Computed values

Formula & System & Functional & Remark & Result \\
\hline
a free-standing (100) film of 8 cation layers cut from monoclinic (P21/c) ZrO2 & bare & r2SCAN+rVV10 & this method missed its lab check & percentage change from bulk in the separation of cation layers 1 and 2 (labelled from the surface inwards, mean of upper and lower faces) -2.1 %; percentage change from bulk in the separation of cation layers 2 and 3 (labelled from the surface inwards, mean of upper and lower faces) 0.2 %; percentage change from bulk in the separation of cation layers 3 and 4 (labelled from the surface inwards, mean of upper and lower faces) -0.1 %; percentage change from bulk in the separation of cation layers 4 and 5 (labelled from the surface inwards, mean of upper and lower faces) 0.1 % \\
free-standing HfO$_{2}$ slab (parent phase: polar orthorhombic Pca21, orientation: (101), cation layers: 8) & polar axis c, with 3 HF taken up on each face per 36 Å² cell & r2SCAN+rVV10 & not checked against measurements; it may have no barrier to the lower form; only metastable & cation interlayer relaxation Δd_1,2 vs. bulk (counted from the P+ surface) -7.1 %; cation interlayer relaxation Δd_2,3 vs. bulk (counted from the P+ surface) 1.0 %; cation interlayer relaxation Δd_3,4 vs. bulk (counted from the P+ surface) 0.6 %; cation interlayer relaxation Δd_4,5 vs. bulk (counted from the P+ surface) 2.4 %; cation interlayer relaxation Δd_5,6 vs. bulk (counted from the P+ surface) 2.2 %; cation interlayer relaxation Δd_6,7 vs. bulk (counted from the P+ surface) 4.2 % \\
a free-standing (101) film of 8 cation layers cut from polar orthorhombic (Pca21) Hf0.5Zr0.5O2 & polar axis c, Hf and Zr in alternate planes, with 1 × (OH⁻ added on the positive face and H⁺ added on the negative face) per 37 Å² cell & r2SCAN+rVV10 & not checked against measurements & cation interlayer relaxation Δd_1,2 vs. bulk (counted from the P+ surface) -9.4 %; cation interlayer relaxation Δd_2,3 vs. bulk (counted from the P+ surface) 1.2 %; cation interlayer relaxation Δd_3,4 vs. bulk (counted from the P+ surface) 0.2 %; cation interlayer relaxation Δd_4,5 vs. bulk (counted from the P+ surface) 0.3 %; cation interlayer relaxation Δd_5,6 vs. bulk (counted from the P+ surface) -1.8 %; cation interlayer relaxation Δd_6,7 vs. bulk (counted from the P+ surface) 4.9 % \\